formula; symmetry; system; functional; computed E_g [eV]; expt.
monoclinic Br3Pb; C2/m; -; DSH+SOC; 3.2; -
monoclinic CGeSi6Sn4; C2; -; OFR2; 0.0; -
rhombohedral BrCsO3; R3m; -; HSE; 5.9; -
L12 MnNi3; -; +1.6% biaxial strain parallel to (001), zero out-of-plane strain; r²SCAN; 0.0; unstrained MnNi3 (ordered fcc, Pm-3m): band gap 0 eV (metallic, no gap)
Cu3In4; Cmmm; -; HSE; 0.0; -
monoclinic MgO4Sr; C2; -; AM05; 2.9; -
rhombohedral S2Se3Sn5; R-3m; in the unit cell of Pb5S2Se3; GGA-PBEsol; 0.0; -
orthorhombic AgSr2; Pnnm; pressurized to 1 GPa; GGA-PBEsol; 0.0; -
monoclinic AgSe2Y; C2/m; (010) biaxial strain, ε = -1%; HSE12; 2.9; -
Al3AsSb2; I-4m2; -3.6% biaxial strain in the (001) plane, other dimensions held; r²SCAN; 1.2; -
orthorhombic AuLaPdRh; Pmmm; -; HSE; 0.0; -
cubic CuRhScZr; F-43m; (001) biaxial strain, ε = +1.5%; r²SCAN; 0.0; -
triclinic SeTe2; P1; (001) biaxial strain, ε = +0.5%; HSE06+D3; 1.2; -
rhombohedral Lu2STe; R-3m; -; r2SCAN+rVV10+SOC; 0.0; -
SrCaY2Au4Zn4; C2/m; -1.2% biaxial strain in the (001) plane; HSE; 0.0; -
WRuCu2; Ama2; -; HSE03+SOC; 0.0; -